Calculated properties

Formula, Case, Method, Remark, Result
reaction of H2F3⁻(aq) with the low-k SiOCH model cluster Si(CH3)(OH)2-OSiH3 that cleaves the Si–O bond, "3 additional explicit H₂O, etchant at 1 mol L⁻¹, associative reaction path", LC-ωPBE-D3(BJ)/SMD//B3LYP-D4, this method missed its lab check; the change with temperature is unreliable, log10 of the pseudo-first-order Eyring rate constant per bond in s⁻¹ at 80 °C and 1 mol/L etchant 2.3
"the aqueous cleavage of the Si-Si bond of SiHF-Si on an edge of a ten-atom cage cut from silicon and capped with H, as on a (100) face (a cluster model of silicon) by water", "3 further explicit waters, in pure water, associative path", r2SCAN-D4/SMD//B3LYP-D4, this method missed its lab check; the change with temperature is unreliable, "log₁₀(k_TST/s⁻¹) per bond (pure H₂O, 80 °C) 0.9; log₁₀(k_TST/s⁻¹) per bond (pure H₂O, 160 °C) 1.6"
the aqueous oxidation of the Si-Si bond of SiH(SiH3)2-SiH3 (a cluster model of silicon) by H2O2 with F⁻, "3 further explicit waters, etchant at 1 mol/L, its parts already together, multistep oxidation", ωB97M-V/C-PCM//B3LYP-D4, this method missed its lab check; the change with temperature is unreliable, lg(k/s⁻¹) per bond from Eyring theory at 80 °C and c(preassociated etchant) = 1 mol/L -4.1
aqueous cleavage of the Si-N bond of Si(OH)2-NH in the ring Si(OH)2NH(SiH2NH) (a cluster model of silicon nitride) by water, "associative route in pure H₂O, 3 explicit waters in addition to the reactants", LC-ωPBE-D3(BJ)/SMD//B3LYP-D4, this method missed its lab check; the change with temperature is unreliable; ωB97M-V's Si-N barriers are far below those from measured etch rates, "log₁₀(k_TST/s⁻¹) per bond (pure H₂O, 80 °C) 4.5; log₁₀(k_TST/s⁻¹) per bond (pure H₂O, 160 °C) 4.4"
the aqueous cleavage of the Si-N bond of Si(OH)3-NHSiH3 (a cluster model of silicon nitride) by F⁻, "no further explicit waters, etchant at 1 mol/L, associative path", r2SCAN-D4/SMD//B3LYP-D4, "this method missed its lab check; the change with temperature is unreliable; with so few waters the separated reactants lie too high, so the etchant seems too reactive; ωB97M-V's Si-N barriers are far below those from measured etch rates", log10 of the pseudo-first-order Eyring rate constant per bond in s⁻¹ at 80 °C and 1 mol/L etchant 2.4
H3O⁺-assisted cleavage of the Si–O bond by H3PO4 in water for the Si(OSiH3)2F-OSiH3 cluster model of SiO2, "reactants plus 3 explicit H2O, preformed etchant complex conc. 1 M, associative mechanism", r2SCAN-D4/SMD//B3LYP-D4, this method missed its lab check; the change with temperature is unreliable, lg(k/s⁻¹) per bond from Eyring theory at 80 °C and c(preassociated etchant) = 1 mol/L 2.2; lg(k/s⁻¹) per bond from Eyring theory at 160 °C and c(preassociated etchant) = 1 mol/L 2.2
"silicon–nitrogen bond rupture by H2O in a cluster model of polysilazane or hydrogen-rich nitride, SiH(NH2)2-NHSiH3, with assistance from H3PO4(aq)", "3 additional explicit H₂O, etchant at 1 mol L⁻¹, associative reaction path", LC-ωPBE-D3(BJ)/SMD//B3LYP-D4, "this method missed its lab check; the change with temperature is unreliable; probably overstates the barrier, as another protonated group would leave first; ωB97M-V's Si-N barriers are far below those from measured etch rates", log10 of the pseudo-first-order Eyring rate constant per bond in s⁻¹ at 80 °C and 1 mol/L etchant 2.2; log10 of the pseudo-first-order Eyring rate constant per bond in s⁻¹ at 160 °C and 1 mol/L etchant 4.1
Si–F bond scission by OH⁻(aq) in the SiH(SiH3)2–F cluster representing a halogen-etched Si surface, "3 additional explicit H₂O, etchant at 1 mol L⁻¹, associative reaction path", PBE0-D3(BJ)/SMD//B3LYP-D4, "this method missed its lab check; the change with temperature is unreliable; rough, as its top isn't a saddle", log10 of the pseudo-first-order Eyring rate constant per bond in s⁻¹ at 80 °C and 1 mol/L etchant 5.8
the aqueous oxidation of the Ge-Ge bond of Ge(GeH3)3-GeH3 (a cluster model of germanium) by peracetic acid, "3 further explicit waters, etchant at 1 mol/L, one-step oxidation", LC-ωPBE-D3(BJ)/SMD//B3LYP-D4, "this method missed its lab check; the change with temperature is unreliable; B3LYP-D4 and ωB97M-V disagree, so the saddle may be misplaced; ωB97M-V's barriers for Ge and SiGe are far above those from measured etch rates", log10 of the pseudo-first-order Eyring rate constant per bond in s⁻¹ at 80 °C and 1 mol/L etchant -14.5
the aqueous cleavage of the Si-H bond of Si-H on the dimer of a nine-atom cage cut from Si(100) and capped with H (a cluster model of silicon) by HF2⁻, "3 further explicit waters, etchant at 1 mol/L, associative path", LC-ωPBE-D3(BJ)/SMD//B3LYP-D4, this method missed its lab check; the change with temperature is unreliable, log10 of the pseudo-first-order Eyring rate constant per bond in s⁻¹ at 80 °C and 1 mol/L etchant -6.6
the aqueous cleavage of the Si-O bond of SiF3-OPO(OH)2 (a cluster model of phosphosilicate glass) by F⁻, "3 further explicit waters, etchant at 1 mol/L, associative path", LC-ωPBE-D3(BJ)/SMD//B3LYP-D4, this method missed its lab check; the change with temperature is unreliable, log10 of the pseudo-first-order Eyring rate constant per bond in s⁻¹ at 80 °C and 1 mol/L etchant 7.3
"aqueous-phase Si–O hydrolysis of SiF3-OGe(OH)3, a cluster mimicking the oxide on SiGe, with H3O⁺ as the acid", "3 additional explicit H₂O, etchant at 1 mol L⁻¹, associative reaction path", LC-ωPBE-D3(BJ)/SMD//B3LYP-D4, "this method missed its lab check; the change with temperature is unreliable; probably too high, as the hydronium must stay beside the bond", log10 of the pseudo-first-order Eyring rate constant per bond in s⁻¹ at 80 °C and 1 mol/L etchant 1.4; log10 of the pseudo-first-order Eyring rate constant per bond in s⁻¹ at 160 °C and 1 mol/L etchant 1.4
oxidation of the Ga–As bond in the GaAs cluster model GaCl2(H2O)-AsH2 by H2O2 in aqueous solution, "stepwise oxidative pathway, 1 M etchant, 3 added explicit waters", r2SCAN-D4/SMD//B3LYP-D4, "this method missed its lab check; the change with temperature is unreliable; B3LYP-D4 and ωB97M-V disagree, so the saddle may be misplaced; the metal has fewer neighbors than in many solids, so may react far more easily than its film; the metal may hold too few waters; ωB97M-V's barriers on metals are below measured ones", log10 of the pseudo-first-order Eyring rate constant per bond in s⁻¹ at 80 °C and 1 mol/L etchant 4.9
aqueous-phase reaction in which HO2⁻ oxidizes the Ge-Ge bond of the germanium model cluster Ge(GeH3)F2-GeH3, "stepwise oxidative pathway, 1 M etchant, 3 added explicit waters", PBE0-D3(BJ)/SMD//B3LYP-D4, this method missed its lab check; the change with temperature is unreliable; ωB97M-V's barriers for Ge and SiGe are far above those from measured etch rates, log10 of the pseudo-first-order Eyring rate constant per bond in s⁻¹ at 80 °C and 1 mol/L etchant 3.0
oxidation of the Ge–Ge bond in the germanium cluster model GeH2(OH)–GeH3 by peracetic acid in aqueous solution, "stepwise oxidative pathway, 1 M etchant, 3 added explicit waters", ωB97M-V/C-PCM//B3LYP-D4, "this method missed its lab check; the change with temperature is unreliable; B3LYP-D4 and ωB97M-V disagree, so the saddle may be misplaced; probably too high, as this functional overestimates saddles with a long O-O bond; ωB97M-V's barriers for Ge and SiGe are far above those from measured etch rates", log10 of the pseudo-first-order Eyring rate constant per bond in s⁻¹ at 80 °C and 1 mol/L etchant -5.5
splitting of Si(OH)3-OH at its Si-O bond by NH3 with water as the solvent, "3 additional explicit H₂O, etchant at 1 mol L⁻¹, associative reaction path", LC-ωPBE-D3(BJ)/SMD//B3LYP-D4, this method missed its lab check; the change with temperature is unreliable, log10 of the pseudo-first-order Eyring rate constant per bond in s⁻¹ at 80 °C and 1 mol/L etchant -5.0
the aqueous cleavage of the Ge-Ge bond of GeHF2-GeH3 (a cluster model of germanium) by HF2⁻, "3 further explicit waters, etchant at 1 mol/L, associative path", ωB97M-V/C-PCM//B3LYP-D4, "this method missed its lab check; the change with temperature is unreliable; B3LYP-D4 and ωB97M-V disagree, so the saddle may be misplaced; ωB97M-V's barriers for Ge and SiGe are far above those from measured etch rates", log10 of the pseudo-first-order Eyring rate constant per bond in s⁻¹ at 80 °C and 1 mol/L etchant -7.7
the aqueous cleavage of the Si-N bond of Si(NHSiH3)(OH)2-NHSiH3 (a cluster model of silicon nitride) by water, "3 further explicit waters, in pure water, associative path", r2SCAN-D4/SMD//B3LYP-D4, this method missed its lab check; the change with temperature is unreliable; ωB97M-V's Si-N barriers are far below those from measured etch rates, "log₁₀(k_TST/s⁻¹) per bond (pure H₂O, 80 °C) -0.3; log₁₀(k_TST/s⁻¹) per bond (pure H₂O, 160 °C) 0.1"
P-O bond cleavage in PH(O)(OCH2CH3)-OCH2CH3 by OH⁻ in aqueous solution, "3 additional explicit H₂O, etchant at 1 mol L⁻¹, associative reaction path", LC-ωPBE-D3(BJ)/SMD//B3LYP-D4, this method missed its lab check; the change with temperature is unreliable, log10 of the pseudo-first-order Eyring rate constant per bond in s⁻¹ at 80 °C and 1 mol/L etchant 0.4
water attack on Si(SiH3)F2-H (a cluster analogue of silicon) with Si–H bond rupture in aqueous media, "associative route in pure H₂O, 3 explicit waters in addition to the reactants", DLPNO-CCSD(T)/CBS//B3LYP-D4 plus ωB97M-V/SMD solvation, this method missed its lab check; the change with temperature is unreliable, "log₁₀(k_TST/s⁻¹) per bond (pure H₂O, 80 °C) 0.5; log₁₀(k_TST/s⁻¹) per bond (pure H₂O, 160 °C) 1.4"
aqueous cleavage of the Si-H bond of Si(SiH3)(PH2)(OH)-H (a cluster model of silicon with phosphorus) by OH⁻, "3 additional explicit H₂O, etchant at 1 mol L⁻¹, associative reaction path", LC-ωPBE-D3(BJ)/SMD//B3LYP-D4, this method missed its lab check; the change with temperature is unreliable, log10 of the pseudo-first-order Eyring rate constant per bond in s⁻¹ at 80 °C and 1 mol/L etchant 4.3
the aqueous oxidation of the Si-Si bond of Si(OH)3-SiH2BH3⁻ (a cluster model of boron-doped silicon) by H2O2, "3 further explicit waters, etchant at 1 mol/L, multistep oxidation", LC-ωPBE-D3(BJ)/SMD//B3LYP-D4, this method missed its lab check; the change with temperature is unreliable; a lower path may exist, log10 of the pseudo-first-order Eyring rate constant per bond in s⁻¹ at 80 °C and 1 mol/L etchant -10.1
the aqueous cleavage of the Ge-Si bond of Ge(OH)2F-SiH3 (a cluster model of SiGe) by F⁻, "3 further explicit waters, etchant at 1 mol/L, associative path", LC-ωPBE-D3(BJ)/SMD//B3LYP-D4, "this method missed its lab check; the change with temperature is unreliable; B3LYP-D4 and ωB97M-V disagree, so the saddle may be misplaced; ωB97M-V's barriers for Ge and SiGe are far above those from measured etch rates", log10 of the pseudo-first-order Eyring rate constant per bond in s⁻¹ at 80 °C and 1 mol/L etchant -14.5
reaction of OH⁻(aq) with the low-k SiOCH model cluster Si(CH3)2F-OSiH3 that cleaves the Si–O bond, "3 additional explicit H₂O, etchant at 1 mol L⁻¹, associative reaction path", PBE0-D3(BJ)/SMD//B3LYP-D4, this method missed its lab check; the change with temperature is unreliable, log10 of the pseudo-first-order Eyring rate constant per bond in s⁻¹ at 80 °C and 1 mol/L etchant 3.3
aqueous-phase Ga–N bond scission in the GaN cluster model Ga(OH)2(H2O)-NHGa(OH)2(H2O) by CH3COOH, "1 M etchant, 3 more waters treated explicitly, bond from the metal to the incoming group forms first", LC-ωPBE-D3(BJ)/SMD//B3LYP-D4, "this method missed its lab check; the change with temperature is unreliable; the metal has fewer neighbors than in many solids, so may react far more easily than its film; the metal may hold too few waters; ωB97M-V's barriers on metals are below measured ones; forms with a further bridge, which can be much lower, were left out", log10 of the pseudo-first-order Eyring rate constant per bond in s⁻¹ at 80 °C and 1 mol/L etchant 5.0
Si-N bond scission by aqueous HCl in Si(OH)3-NHSiH3 (a model cluster for Si3N4), "reactants plus 3 explicit H2O, preformed etchant complex conc. 1 M, associative mechanism", LC-ωPBE-D3(BJ)/SMD//B3LYP-D4, this method missed its lab check; the change with temperature is unreliable; ωB97M-V's Si-N barriers are far below those from measured etch rates, lg(k/s⁻¹) per bond from Eyring theory at 80 °C and c(preassociated etchant) = 1 mol/L 4.9
Si–Ge scission in SiGe by F⁻(aq) with NH4⁺(aq) (cluster model: SiH2(GeH3)-GeH3), "3 more waters included explicitly, 1 mol dm⁻³ etchant with its components already associated, proceeds directly with no adduct", r2SCAN-D4/SMD//B3LYP-D4, "this method missed its lab check; the change with temperature is unreliable; rough, as its top isn't a saddle; a lower path may exist; ωB97M-V's barriers for Ge and SiGe are far above those from measured etch rates", lg(k/s⁻¹) per bond from Eyring theory at 80 °C and c(preassociated etchant) = 1 mol/L -3.5
silicon–chlorine bond hydrolysis in Si(OH)3-Cl by liquid water, "associative route in pure H₂O, 3 explicit waters in addition to the reactants", r2SCAN-D4/SMD//B3LYP-D4, this method missed its lab check; the change with temperature is unreliable, "log₁₀(k_TST/s⁻¹) per bond (pure H₂O, 80 °C) 5.9; log₁₀(k_TST/s⁻¹) per bond (pure H₂O, 160 °C) 5.6"
H3O⁺-assisted hydrolysis of Si(OH)3–OSiF3 (a cluster mimicking SiO2) at the Si–O bond in water, "3 additional explicit H₂O, etchant at 1 mol L⁻¹, associative reaction path", PBE0-D3(BJ)/SMD//B3LYP-D4, "this method missed its lab check; the change with temperature is unreliable; probably too high, as the hydronium must stay beside the bond", log10 of the pseudo-first-order Eyring rate constant per bond in s⁻¹ at 80 °C and 1 mol/L etchant -0.8; log10 of the pseudo-first-order Eyring rate constant per bond in s⁻¹ at 160 °C and 1 mol/L etchant 0.0
HCl attack on a GeCl(OH)2-OGeH3 cluster representing GeO2 with Ge–O bond rupture in aqueous medium, "reactants plus 3 explicit H2O, preformed etchant complex conc. 1 M, associative mechanism", r2SCAN-D4/SMD//B3LYP-D4, this method missed its lab check; the change with temperature is unreliable, lg(k/s⁻¹) per bond from Eyring theory at 80 °C and c(preassociated etchant) = 1 mol/L 6.2
wet-etch step in which aqueous OH⁻ breaks the Ge-Si bond of the SiGe cluster model GeF3-SiH3, "3 additional explicit H₂O, etchant at 1 mol L⁻¹, associative reaction path", ωB97M-V/C-PCM//B3LYP-D4, this method missed its lab check; the change with temperature is unreliable; ωB97M-V's barriers for Ge and SiGe are far above those from measured etch rates, log10 of the pseudo-first-order Eyring rate constant per bond in s⁻¹ at 80 °C and 1 mol/L etchant -9.2
Ga–O cleavage reaction Ga(OH)2(H2O)–OSi(OH)3 + HF + H3O⁺ in water (gallium silicate cluster model), "reactants plus 3 explicit H2O, preformed etchant complex conc. 1 M, incoming group attaches to the metal first", PBE0-D3(BJ)/SMD//B3LYP-D4, "this method missed its lab check; the change with temperature is unreliable; the metal has fewer neighbors than in many solids, so may react far more easily than its film; the metal may hold too few waters; ωB97M-V's barriers on metals are below measured ones; forms with a further bridge, which can be much lower, were left out", lg(k/s⁻¹) per bond from Eyring theory at 80 °C and c(preassociated etchant) = 1 mol/L 7.5